Simulation summary

crystal	case	functional	result
gas-phase reaction Ga(CH$_3$)$_3$ + CH$_3$SH → Ga(CH$_3$S)(CH$_3$)$_2$ + CH$_4$	-	ωB97X-D3(BJ)	Ga–C bond distance (reacting bond, first reactant) 1.97 Å; Mayer's bond order for the reacting gallium-carbon bond in the first-listed reactant 1.03; q$_{Hirshfeld}$(Ga) in the first reactant 0.52 e; second reactant's reacting H–S bond length 1.34 Å; H-S Mayer BO (reacting bond, reactant 2) 0.98
gaseous GaMe3(thf)	name: trimethyl(tetrahydrofuran)gallium	ωB97X-D3(BJ)	distance between the central Ga atom and a coordinating C atom 1.994 Å; R_Ga–O 2.161 Å; smallest C–Ga–C bond angle 118 °; max. bond angle C-Ga-C 119 °; C-Ga-O bond angle (min.) 97 °; largest angle subtended at Ga by C and O 98 °